With r2SCAN+rVV10, we obtain for WTe4Cl (P-1) an EFG Vzz (W) of -5.51 ×10²¹ V/m², an EFG asymmetry (W) of 0.61, an EFG Vzz (Cl) of 9.93 ×10²¹ V/m², an EFG asymmetry (Cl) of 0.61, a magnitude of the Cl quadrupole coupling constant of 19.6 MHz and a highest ν_NQR(Cl) of 10.4 MHz.